{"formula": "R3m γ-InSe with 2% As_Se (As concentration 3.4×10²⁰ cm⁻³)", "case": "bulk layered crystal, periodic array of neutral dopants, site beside 3 In (in its layer's lower half, along z), at the undoped r2SCAN+rVV10 lattice, a competing form, moved to the site beside 3 In (in its layer's upper half, along z), site symmetry 3m", "xc": "r²SCAN+rVV10", "remark": "not checked against measurements", "total energy relative to the favored structure with 3m site symmetry [eV]": 0.00, "average As nearest-neighbor distance [Å]": 2.595, "As off-centering distance [Å]": 0.16}
{"formula": "R3m γ-InSe with 3.12% Ge_In (Ge concentration 5.3×10²⁰ cm⁻³)", "case": "bulk layered crystal, periodic array of neutral dopants, site beside 3 Se and 1 In (in its layer's upper half, along z), at the undoped r2SCAN+rVV10 lattice, a competing form, moved to the site beside 3 Se and 1 In (in its layer's lower half, along z), site symmetry 3m", "xc": "r²SCAN+rVV10", "remark": "not checked against measurements", "total energy relative to the favored structure with 3m site symmetry [eV]": 0.01, "average Ge nearest-neighbor distance [Å]": 2.617, "shortest nearest-neighbour bond length at the germanium atom [Å]": 2.540, "maximum nearest-neighbour distance of Ge [Å]": 2.849, "Ge off-centering distance [Å]": 0.10, "spin magnetic moment per dopant atom [Bohr magnetons]": 0.81}